[r²SCAN] hexagonal In2Pt3 in P6_3/mmc, (10-12) slab: surface energy σ = 1.30 J/m2
[r2SCAN+U] NiTiTeO6 in P42nm, (110) surface: surface energy σ = 1.09 J/m2
[r²SCAN] In2AsTe in P4/mmm, (102) surface (remark: perhaps lowered by a distortion): surface energy σ = 0.30 J/m2
[r²SCAN] Cu2HgSnSe3S in Cm, (010) surface: surface energy σ = 0.40 J/m2
[r²SCAN] tetragonal Cu2PrGe2 in I4/mmm, (102) slab: surface energy σ = 1.22 J/m2
[r²SCAN] tetragonal CuTiZr in I4mm, (110) slab: surface energy σ = 1.98 J/m2
[r²SCAN] Rh2Zn2B in Cmcm, (041) surface: surface energy σ = 1.62 J/m2
[r²SCAN] cubic ordered Mg0.125Zn0.875Se in F-43m, (110) slab: surface energy σ = 0.43 J/m2
[r²SCAN] triclinic Nb5Ta4Ti2 in P-1, (011) slab: surface energy σ = 2.34 J/m2
[r²SCAN] triclinic Al3Ca3N5 in P-1, (100) slab: surface energy σ = 1.36 J/m2
[r²SCAN] La3O3Se in R-3, (11-23) surface: surface energy σ = 0.55 J/m2
[r²SCAN] trigonal HfSc2N3 in P-3m1, (10-12) slab: surface energy σ = 1.52 J/m2
[GGA-PBEsol] Ni8GaAs2 in Immm, (110) surface, no spin: surface energy σ = 1.74 J/m2
[r²SCAN] orthorhombic Au5Li6Na in Immm, (001) slab: surface energy σ = 0.61 J/m2
[r²SCAN] cubic Pd5AgS8 in F-43m, (100) slab: surface energy σ = 0.59 J/m2
[r²SCAN] monoclinic Sn2Cd2As3P in C2, (20-1) slab: surface energy σ = 0.61 J/m2
[r²SCAN] half-Heusler RhThSb, (310) slab: surface energy σ = 1.23 J/m2
[r²SCAN] NaTa3O8 in Ibam, (011) surface: surface energy σ = 1.05 J/m2
[r2SCAN+rVV10] rhombohedral InCdAsS in R3m, (10-14) slab: surface energy σ = 0.79 J/m2
[r2SCAN+rVV10] Zr2Se in P63/mmc, (0001) surface: surface energy σ = 1.52 J/m2
[r²SCAN] Zr2As3Se in P4/nmm, (001) surface: surface energy σ = 0.27 J/m2
[r²SCAN] β-AlF3, (010) slab: surface energy σ = 0.89 J/m2
[r²SCAN] tetragonal TaCuK2O4 in P4/mmm, (102) slab: surface energy σ = 0.78 J/m2
[r²SCAN] orthorhombic Zn5Au5Ca2 in Pmmm, (013) slab: surface energy σ = 0.95 J/m2